{"formula": "B2 AlNi", "case": "substitutional zinc impurity at the aluminum site (Zn(Al)), 1 in every 16 substituted", "xc": "DFT-PBE", "electronic density of states near the Fermi level (within about 0.4 eV) [states/eV per atom]": 0.450}
{"formula": "monoclinic GaAl₂In₂As₅", "sg": "C2", "xc": "vdW-DF", "remark": "doubtful: the gap is so narrow that the bands may be inverted", "orientationally averaged effective hole mass (harmonic average) [m_0]": 0.053}